First-principles data

Q: What does r2SCAN give for a neutral selenium interstitial in rhombohedral Y3MgBa3Se8 (R-3m) (cell size N_atoms = 30)?
A: The largest host-atom relaxation distance is 2.475 angstrom.

Task: estimate the HSE06 result for oxygen replacing fluorine in cubic MnTl2MgF6 (Fm-3m) (site fraction 1/18).
Answer: computed gap between the highest occupied and lowest unoccupied levels 2.675 eV, total spin magnetic moment of the cell 14 Bohr magnetons and maximum site-projected spin moment 4.488 Bohr magnetons

Q: What does rev-vdW-DF2 give for zinc replacing copper in cubic Al8Cu3Ru (Pm-3m) (site fraction 1/6)?
A: The near-Fermi-level density of states (DOS, window half-width ≈ 0.4 eV) is 0.405 states/eV per atom.

Task: estimate the SG4 result for the (11-20) surface of NiAgCu4Al2 (R3m) (6.2 Å film).
Answer: near-Fermi-level density of states (DOS, window half-width ≈ 0.2 eV) 0.421 states/eV per atom

Task: estimate the r2SCAN result for the (100) facet of tetragonal Cr2ReO6 (P42/mnm) (9.0 Å thick film).
Answer: net magnetic moment μ 0.8 μ_B/atom

Task: estimate the PBEsol result for the (11-20) surface of MgCd2Se2Te (P3m1) (8.7 Å film).
Answer: computed band gap 1.6 eV

Q: What does r2SCAN give for tantalum replacing molybdenum (site 2 of 2) in rhombohedral MoCa3O6 (R-3) (site fraction 1/4)?
A: The cell parameter a is 9.385 angstrom, the lattice constant c is 10.96 angstrom, the average distance from the dopant site to its 6 nearest neighbors is 1.996 angstrom and the relative change in volume per atom is 0.984 %.

Task: estimate the vdW-DF2 result for the (100) surface of KHg2AlS4 (I222) (12.8 Å film).
Answer: electron affinity χ 4.4 eV